Simulation summary

crystal; system; theory; In Hirshfeld charge [e]; Hirshfeld partial charge on each fluorine atom [e]; Cl Hirshfeld charge [e]; In Hirshfeld spin population; Hirshfeld spin density on each fluorine atom; Cl Hirshfeld spin population
gaseous InF2Cl⁺; doublet, cation of: chlorodifluoroindium; ωB97X-D3(BJ); 1.12; -0.24; 0.35; 0.02; 0.00; 0.98